Calculated properties

| formula | symmetry | case | theory | result |
|---|---|---|---|---|
| Sn₃SiS₈ | - | Sb-for-Sn substitution (Sb_Sn) (site 2 of 2) in a sheet, 1 of 6 replaced | DFT (PBEsol) | lattice constant a 6.156 Å; lattice constant b 7.131 Å; height between the outermost atoms 3.043 Å; mean distance from the doped site to its 6 nearest neighbours 2.613 Å; change in area per atom 0.419 % |
| YAlO₃ (yttrium orthoaluminate) | R3̄c | (112̄0) facet, 7.9 Å slab | r2SCAN meta-GGA | ionization potential 6.72 eV |